Simulation summary

rhombohedral indium gallium zinc oxide [No. 160], Sn-on-Zn substitution, modeled as ordered, q = +2 defects at 1E20/cm³, no phonon scattering by electrons or holes
functional: r2SCAN + T-matrix and Boltzmann transport
remark: this method missed its lab check on dopants that give free carriers; the defect's scattering is probably a little low; the real, disordered material conducts heat much less well
mean phonon-defect scattering rate from the force-constant change alone (0.5 THz): 0.0068 ns⁻¹
mean phonon-defect scattering rate from the force-constant change alone (1 THz): 0.14 ns⁻¹
mean phonon-defect scattering rate from the force-constant change alone (1.5 THz): 1.1 ns⁻¹

β-gallium oxide [No. 12], Mn-on-Ga substitution, uncharged, at the octahedral gallium position, 4 unpaired e⁻, 1×10²⁰ defects per cm³
functional: r2SCAN + T-matrix and Boltzmann transport
remark: this method missed its lab check; leaves out scattering by the defect's spin or reorientation; the longest shear waves are probably too slow
mean phonon-defect scattering rate from the force-constant change alone (1 THz): 0.57 ns⁻¹